Simulation summary

Crystal  Space group  Case  Functional  Result  experiment
rhombohedral ordered AlP₀.₂Sb₀.₈  R3m  at 4.5 GPa  DFT-r2SCAN  a-axis length 4.180 Å; cell parameter along the c axis 51.33 Å; ρ 4.188 g cm⁻³; mean distance to the closest neighbouring atom 2.527 Å; distance from antimony to the closest atom in its first coordination shell 2.586 Å; maximum distance from Sb to its first-shell neighbors 2.615 Å  -
triclinic In₂Si₂S₃O₃  P1  uniaxial strain ε = -2% along [001]  DFT-HSE06  a-axis length 5.554 Å; cell length b 5.751 Å; cell parameter along the c axis 6.029 Å; ρ 4.183 g cm⁻³; mean distance to the closest neighbouring atom 1.908 Å; distance from silicon to the closest atom in its first coordination shell 1.627 Å  -
trigonal RhPI₂  P3m1  -  r²SCAN+D3(BJ)  a-axis length 3.751 Å; cell parameter along the c axis 8.475 Å; ρ 6.234 g cm⁻³; mean distance to the closest neighbouring atom 2.484 Å; average I nearest-neighbor distance 2.597 Å  -
hexagonal PuCl₃ (plutonium(III) chloride)  P6₃/m  biaxially strained by +1.5% in the (0001) plane  DFT-PBEsol  a-axis length 7.397 Å; cell parameter along the c axis 4.101 Å; ρ 5.989 g cm⁻³; mean distance to the closest neighbouring atom 2.826 Å; distance from plutonium to the closest atom in its first coordination shell 2.826 Å; maximum distance from Pu to its first-shell neighbors 2.915 Å  unstrained PuCl3 (hexagonal, P63/m): a = 7.394, c = 4.243 Å, density = 5.71 g/cm³ (298 K)
ScAuO2  P63/mmc  -0.5% biaxial strain in the (0001) plane  DFT-PBEsol  a-axis length 3.197 Å; cell parameter along the c axis 12.16 Å; ρ 8.449 g cm⁻³; mean distance to the closest neighbouring atom 2.053 Å; distance from gold to the closest atom in its first coordination shell 2.037 Å; maximum distance from Au to its first-shell neighbors 2.037 Å  -
zincblende magnesium monosulfide  -  -  DFT-r2SCAN  a-axis length 5.662 Å; ρ 2.062 g cm⁻³; mean distance to the closest neighbouring atom 2.452 Å; mean separation ⟨d⟩ between sulfur and its 4 closest neighbors 2.452 Å  a = 5.62 Å (zincblende); MgS (cubic, Fm-3m): density = 2.68 g/cm³ (theoretical density)
rhombohedral ordered In₀.₆Al₀.₄As  R3m  uniaxial strain ε = +1.5% along [0001]  DFT-r2SCAN  a-axis length 4.181 Å; cell parameter along the c axis 52.29 Å; ρ 4.865 g cm⁻³; mean distance to the closest neighbouring atom 2.548 Å; distance from aluminum to the closest atom in its first coordination shell 2.466 Å; maximum distance from Al to its first-shell neighbors 2.535 Å  -
monoclinic Ag₂HgSnS₃Te  Cm  -  DFT-r2SCAN  a-axis length 8.496 Å; cell length b 8.221 Å; cell parameter along the c axis 7.389 Å; ρ 5.910 g cm⁻³; mean distance to the closest neighbouring atom 2.522 Å; interaxial angle β in the conventional cell 124.3 °  -